First-principles data

Formula & Method & Result \\
\hline
−1.5% strained [Ni(NH2-pyz)Pt(CN)$_4$] & the DFT code (rVV10) & binding of SO2 81.9 kJ/mol; binding of CO2 49.6 kJ/mol; largest sphere that passes 3.7 Å; empty share of the volume 47.3 % \\
Sn dopant in Al$_{24}$Ga$_{21}$B$_3$N$_{48}$ & r2SCAN (Freysoldt) & (+/−) depth -0.277 eV; correlation energy U 0.656 eV; optical ionisation energy 0.492 eV \\